Computed values

We ran r²SCAN+rVV10 on C6H8N2O2S (P-1, triclinic) and found that its density of states effective mass for electrons is 3.4 m0, its effective DOS Nc (T = 300 K) is 1.6e+20 cm^-3, its splitting between the lowest and second-lowest conduction bands is 0.36 eV, its mh* is 27 m0, its effective hole mass for density of states calculations is 20 m0 and its effective density of states at the valence band edge at 300 K is 2.2e+21 cm^-3.